compound, symmetry, system, theory, lowest optical phonon at the zone centre (negative if imaginary) [cm⁻¹]
MoS2, -, "nanosheet, strained -0.8% along both in-plane axes", GFN1-xTB (tight binding), 245.1
Ba2ScTaO6, Pmm2, (010)-plane biaxial strain: -1%, GGA-PBEsol, 64.88
LiH2AlCO5, Imma, -, MACE-MPA-0 (machine-learned potential), -128.7
HfWSiPd, Pmmm, at 10 GPa, GGA-PBE, 100.0
MoSe2, -, "nanosheet, ε = +1% along the shortest lattice translation, zero transverse strain", PET-MAD-S 1.6 (machine-learned potential), 154.1
alpha-BiB3O6, -, "+2.25% (100) biaxial strain, out-of-plane dimension fixed", GGA-PBE, 107.1
HfTiS4, P-3m1, +2.4% [0001] uniaxial strain, optB88-vdW, -74.27
InAl2P2As, P3m1, -, LAK, 82.36